DFT results

r2SCAN meta-GGA predicts that one added water molecule (whole or as two hydroxyls) in amorphous In-Zn oxide (In:Zn = 1:3) (at a site beside a void where it rests at charge 0 as two hydroxyls, with O bonded to Zn at 1.95 Å, Zn at 2.09 Å, Zn at 2.13 Å, and O bonded to Zn at 2.01 Å, In at 2.19 Å, Zn at 2.46 Å, Fermi level at the conduction band minimum, against water vapour) (remark: a learned potential made the glass; not checked against measurements, and a related check on crystals missed; without dispersion; one site in one model; includes a lasting rearrangement of the glass) has a ΔE_f (charge 0) of -0.87 eV.
binary-encounter-Bethe (BEB) theory on Hartree-Fock orbitals with an ωB97M-V threshold predicts that gaseous ZrCl2(OH)2 (name: dichlorodihydroxozirconium) (remark: not checked against measurements; Hartree-Fock's electronic state may differ from DFT's) has an electron-impact TICS at 12 eV of 0.0753 Å², an electron-impact TICS at 15 eV of 1.26 Å², an electron-impact TICS at 20 eV of 4.32 Å², an electron-impact TICS at 30 eV of 8.50 Å², an electron-impact TICS at 50 eV of 12.1 Å² and an electron-impact TICS at 70 eV of 13.0 Å².
LAK + Boltzmann transport with a constant mean free path gives TaPt₃ (P2₁/m) (r2SCAN structure, axes a < b < c) (remark: the same calculation in r2SCAN missed its lab check; so anisotropic that a polycrystal's value can lie far from the mean) an apparent carrier density 1/(e·abs(⟨R_H⟩)) at 295 K of 1.24 ×10²² cm⁻³ and a μ_H(295 K) per nm of mean free path of 1.74 cm² V⁻¹ s⁻¹.
scalar-relativistic r²SCAN predicts that the O + F system (two neutral atoms in free space) (lowest electronic state found, spin-unrestricted) has a twice the total spin projection (2S_z) at 0.3 Å of 3, a twice the total spin projection (2S_z) at 0.35 Å of 3, a twice the total spin projection (2S_z) at 0.4 Å of 3, a twice the total spin projection (2S_z) at 0.45 Å of 3, a twice the total spin projection (2S_z) at 0.5 Å of 3 and a twice the total spin projection (2S_z) at 0.6 Å of 3.